Calculated properties

When Sb3Te2 [No. 166] is calculated with rev-vdW-DF2, the net magnetic moment μ is 0.00 μB per atom.

When GeSi2As3 [Cmc21] is calculated with r2SCAN+rVV10, without spin-orbit coupling, at 300 K, the m*_DOS,e is 1.15 m₀ and the density of states effective mass of holes m_dh is 0.38 m₀.

When Na4CdP2 (sodium cadmium phosphide) [No. 9] (carriers: electrons) is calculated with HSE06 with spin-orbit coupling where it matters, over all directions, the conduction-band effective mass is 0.13 m₀.

When the Ir-Fe-Sn compound Ir2FeSn [No. 139] is calculated with DFT-r2SCAN, the formation energy from the elements is -0.14 eV/atom.